Simulation summary

Crystal & Space group & Case & Method & Remark & Result & expt. \\
\hline
monoclinic Ga2NAs & Cm & - & SG4 & - & density of states within about 0.4 eV of the Fermi level 0.094 states/eV per atom & - \\
monoclinic ordered PbSnS0.5Te0.75Se0.75 & P2/m & - & r²SCAN & doubtful: the cell and its end members may not have kept one structure & energy of mixing from Pb2Sn2SSe3 and Pb2Sn2STe3 in the R-3m structure 22.03 meV/atom & - \\
tetragonal PtAg5 & P4/mmm & neutral Ag vacancy defect (Vac_Ag) (site 2 of 3), 24-atom cell, Pt-rich & LDA & doubtful: it includes the strain energy of another functional's geometry & defect formation energy 1.49 eV & - \\
rhombohedral BaTi4S8 & R-3m & - & WC & doubtful: it includes the strain energy of another functional's geometry & energy of formation -1.76 eV/atom & - \\
monoclinic ordered PbS0.4Se0.4Te0.2 & Cm & - & HSE & - & calculated widest gap near the Fermi level 0.933 eV; calculated gap between filled and empty levels 0.933 eV & - \\
corundum-type gallia & - & Li on the Ga site (Li_Ga), 1 in 16 & GGA-PBEsol & - & net spin moment of the cell 1.999 μB; largest spin moment on one atom 0.194 μB & - \\
rhombohedral K2ScTlI6 & R3 & Te on the I site (Te_I) (site 2 of 2), 1 in 24 & RS-DDH & - & calculated gap between filled and empty levels 2.267 eV; net spin moment of the cell 1 μB; largest spin moment on one atom 0.540 μB & - \\
hcp Ni & P63/mmc & - & GGA-PBEsol & - & density of states within about 0.4 eV of the Fermi level 1.678 states/eV per atom; spin polarisation near the Fermi level -66.43 %; largest spin moment on one atom 0.590 μB & Ni (fcc, Fm-3m): ordered moment 0.6 μB (for Ni, 0 K, neutron diffraction) \\